First-principles data

* GaN, defect pair of Ga-site Si and Ga-site In, charge +1, C1 symmetry, local vibrational mode: the 3rd highest of 7, mainly a stretch of N-Si: r2SCAN (remark: may lie within the host's longitudinal optical band) isotope shift of the harmonic wavenumber (³⁰Si in place of ²⁸Si at the defect's Si) -3.8 cm-1, isotope shift of the harmonic wavenumber (¹⁵N in place of ¹⁴N at an N 1.78 Å from the defect's Si) -14.8 cm-1
* GaP, defect pair of Ga-site Si and P-site O, charge 0, Cs symmetry, local vibrational mode: the 4th highest of 6, in a phonon gap: r2SCAN (remark: its lab check passed, but had no case like this) isotope shift of the harmonic wavenumber (¹⁸O in place of ¹⁶O at the defect's O) -3.7 cm-1, isotope shift of the harmonic wavenumber (³⁰Si in place of ²⁸Si at the defect's Si) -0.6 cm-1
* MgO, defect pair of a H interstitial and Mg-site Al, charge 0, Cs symmetry, local vibrational mode: the 2nd highest of 4: r2SCAN isotope shift of the harmonic wavenumber (D in place of the defect's H) -488.8 cm-1, harmonic H/D wavenumber ratio (D in place of the defect's H) 1.391